DFT results

formula, space group, system, functional, remark, result
reduced-density amorphous InGaZnO4 (ρ = 5.24 g cm⁻³), -, "In atom (bonded to 5 O at 2.05 to 2.19 Å), no defects, quench #4", LAK on r²SCAN geometries, "such values missed their lab check, which had only other elements; a learned potential made the glass", ¹¹⁵In quadrupole coupling C_Q (eQV_zz/h) 164 MHz
"Cu(100), with half a layer of Cl in fourfold hollows (c(2×2))", -, "butanethiol adsorbed, 1.01 nm² cell", r²SCAN+rVV10, not checked against measurements, non-dissociative adsorption energy (negative if bound) -0.43 eV
one carbon atom introduced into the amorphous Ta36Si14N50 structure, -, "not ZPE-corrected, mean across cells", PBEsol on rescaled r²SCAN geometries, not checked against measurements; for H in metallic glasses such barriers are mostly above the measured ones; a learned potential made the glass, "activation energy of permeation (per atom, from diamond) 2.96 eV"
Ca4Pd4Si3, C2/c, r2SCAN-optimized geometry with lattice parameters b < c < a, r²SCAN + Boltzmann transport with a constant mean free path, "this method missed its lab check; the bands' parts of the mean Hall coefficient nearly cancel, so unequal scattering could change even its sign", direction-averaged ordinary low-field Hall coefficient RH at 295 K (negative for electrons) 2.70 ×10⁻¹⁰ m³/C
vapor-phase ligand metathesis of WF6 with SiH(CH3)3 giving WHF5 and SiF(CH3)3, -, -, ωB97M-V//ωB97X-D3(BJ), -, "κ_Eckart (highest TS, 100 °C) 1; κ_Eckart (highest TS, 200 °C) 1; κ_Eckart (highest TS, 300 °C) 1; κ_Eckart (highest TS, 400 °C) 1"
α-cristobalite SiO2(101) with 4.9 Q³ silanols/nm², -, "S atom (in Cl2HMoOS; bonded to H and Mo; accepting an H bond from O) of the adsorbed product of the step O-MoOCl3* + H2S → O-MoOCl2(SH)* + HCl (earlier: MoOCl4 binds at O-H and loses Cl as HCl), θ = 0.61 nm⁻²", r²SCAN ΔSCF on r²SCAN+rVV10 geometries, not checked against measurements; the product may have lower forms, S 2p3/2 binding energy shift relative to S bonded to 2 H in gas-phase H2S -1.82 eV; initial-state component of the S 2p3/2 binding energy shift with respect to S coordinated by 2 H atoms in gaseous H2S 0.45 eV; S 2p3/2 final-state shift (screening part only) vs. S bonded to 2 H in H2S(g) -2.27 eV
"Al,V-codoped polar orthorhombic ZrO2 (Pca2₁) with 9.38% Al and 9.38% V on the cation sites", -, "zero stress, single Zr26Al3V3O64 SQS, single domain, axis 1 ∥ long axis, axis 3 ∥ P (fluorite reference)", r2SCAN, not checked against measurements; the polar phase is strongly distorted; functionals disagree widely, "clamped-film piezoelectric coefficient d33,f along c -11.95 pm/V"
a-HfO2 slab with 6.7 surface OH per nm², -, "reaction C5H13O2Si* + H2O → C5H14O3Si + H* at a full inhibitor layer of trimethoxy(propyl)silane (bound by Si(nPr)(OMe)3 + H* → SiC5H13O2* + CH4O; 2.5 per nm²), surface cell area 1.19 nm²", optB88-vdW//r²SCAN+rVV10, r2SCAN+rVV10 missed its lab check on layers' densities and losses; a higher saddle may lie on the way; one patch of a glass that a learned potential made, Ea from the adsorbed state 1.50 eV; ΔE‡ relative to the separated reactants 0.87 eV